Within rev-vdW-DF2, the band of the rock of CH3 bonded to Si (mixed with the antisymmetric Si-C stretch of CH3 bonded to Si; the 3rd highest in wavenumber of 3 such; 2 modes per cell) at the reacting site before the step O-SiMe3* + MoO2Cl2 → O-MoO2Cl* + SiMe3Cl (earlier: SiMe3(NMe2) binds at O-H and loses NMe2 as HNMe2) on α-cristobalite SiO2(101) with 4.9 single silanols per nm² (1.6 nm² cell) (remark: not checked against measurements; less sure, as it couples to atoms that were held) is found to have an infrared intensity (per cell, field normal to the surface) of 0.4 km/mol.